## threefold-coordinated Ga atom with one dangling bond and three N neighbours, near the interface between SiO2 and the polar faces of Al0.25Ga0.75N, 0.6 Å into the Al0.25Ga0.75N from interface 1, the metal face, (0001), of Al0.25Ga0.75N against SiO2, total charge 0, reaction: among the atoms of Ga-Cl + H2O, a step that breaks Al-Cl and forms Al-O
HSE06 hybrid DFT results
remark: one path at one site in one model; a more direct path may be much lower; the reactants have a lower arrangement; not checked against measurements
forward barrier height: 0.32 eV

## near-interface oxygen vacancy in a-Al2O3/a-SiO2, 6.1 Å into the amorphous SiO2 from interface 1, total charge 0, reaction: among the atoms of Si-Si + a free H atom, a step that forms Si-H
RPBE results
remark: one path at one site in one model; a more direct path may be much lower; may include a change elsewhere in the stack; the start is hardly a minimum; not checked against measurements
forward barrier height: 0.09 eV

## vacant oxygen site near the boundary between the Al2O3 overlayer and arsenic-terminated In0.5Ga0.5As(001), 1.8 Å into the amorphous Al2O3 from interface 1, the upper As-terminated (001) face of In0.5Ga0.5As against Al2O3, total charge 0, reaction: the O vacancy + H2 → 2 H on its cations
HISS results
remark: one path at one site in one model; an end point may not be fully relaxed; the path dips below its start; not checked against measurements
forward barrier height: 0.18 eV
ΔE = E_final − E_initial: -1.75 eV

## an O vacancy near the interface of GeO2 on Ge(001) (model 2), 1.5 Å into the Ge from interface 1, total charge +1, reaction: Ge-H-Ge → Ge-Ge + H on a nearby anion
HISS results
remark: one path at one site in one model; not checked against measurements
forward barrier height: 1.04 eV

## oxygen vacancy near the interface of nitridation-treated SiO2 on the polar surfaces of 4H-SiC, 2.3 Å into the amorphous SiO2 from interface 1, the Si face, (0001), of 4H-SiC against nitrided SiO2, total charge +1, reaction: Si-H-Si → Si-Si + H on a nearby anion
HSE06 hybrid DFT results
remark: one path at one site in one model; a higher saddle may be missing; not checked against measurements
forward barrier height: 2.81 eV

## Si dangling bond with two Ge back bonds and one O back bond near the interface between a HfO2/SiO2 stack and Si0.75Ge0.25(001) strained to the Si lattice constant, 0.4 Å into the Si0.75Ge0.25 from interface 4, the lower (001) face of Si0.75Ge0.25 against SiO2, total charge +1, reaction: Si-H → H in one of that atom's back bonds
HSE06 hybrid DFT results
remark: one path at one site in one model; a carrier stays in the bands, so the reacting atoms have another charge; this method missed its lab check
forward barrier height: 1.98 eV
activation energy of the reverse reaction: 0.13 eV
ΔE = E_final − E_initial: 1.85 eV

## an O vacancy near the interface of SiO2 on Si0.75Ge0.25(001) strained to Si, 2.0 Å into the amorphous SiO2 from interface 1, total charge 0, reaction: Si-Si + NH3 → Si-NH2 + H-Si
RPBE results
remark: one path at one site in one model; an end point may not be fully relaxed; may include a change elsewhere in the stack; more than one step, with one saddle converged; not checked against measurements
forward barrier height: 0.96 eV

## Si dangling bond back-bonded to three O atoms near the Si(001)/SiO2 interface, model 2, 2.6 Å into the amorphous SiO2 from interface 1, total charge 0, reaction: Si-H + H2S → Si-SH + H2
RPBE results
remark: one path at one site in one model; not checked against measurements
forward barrier height: 2.61 eV
activation energy of the reverse reaction: 2.15 eV
ΔE = E_final − E_initial: 0.46 eV

## V_O near the interfaces of a HfO2/SiO2 bilayer on Si(110), 0.5 Å into the amorphous SiO2 from interface 1, the upper (110) face of Si against SiO2, total charge 0, reaction: Si-Si + HF → Si-F + H-Si
r2SCAN meta-GGA results
remark: one path at one site in one model; not checked against measurements
forward barrier height: 0.22 eV
activation energy of the reverse reaction: 2.56 eV
ΔE = E_final − E_initial: -2.33 eV

## a regular La-O bond near the interface of amorphous La2O3 on amorphous HfO2, 0.9 Å into the amorphous HfO2 from interface 1, total charge 0, reaction: La-O + H2 → La-H + H-O
HSE06 hybrid DFT results
remark: one path at one site in one model; the H2 is bound to the site; not checked against measurements
forward barrier height: 0.45 eV
activation energy of the reverse reaction: 0.36 eV
ΔE = E_final − E_initial: 0.09 eV

## SiO2 on pseudomorphic Si0.5Ge0.5(001) with the in-plane lattice constant of Si, Si dangling bond (backed by two Si and one Ge, a model of the Pb1 centre) near the interface, 1.0 Å into the Si0.5Ge0.5 from interface 1, total charge 0, reaction: Si-H → bare Si + H on a nearby anion
HISS results
remark: one path at one site in one model; the same calculation in HSE06 missed its lab check
forward barrier height: 2.85 eV
activation energy of the reverse reaction: 0.18 eV
ΔE = E_final − E_initial: 2.67 eV

## a regular N atom near the interface of Si3N4 on Si(001), 2.3 Å into the amorphous Si3N4 from interface 2, total charge +1, reaction: H in a bond of the channel → H on the interface's N
r2SCAN meta-GGA results
remark: one path at one site in one model; not checked against measurements
forward barrier height: 2.16 eV
activation energy of the reverse reaction: 1.85 eV
ΔE = E_final − E_initial: 0.31 eV